r2SCAN meta-GGA gives EuPtGa in #62 a N(E_F) including spin-orbit coupling of 1.13 per eV per atom.

r2SCAN meta-GGA gives Zn3Sn in #2 a maximum ρλ over the transport axes of 18.1 ×10⁻¹⁶ Ω m².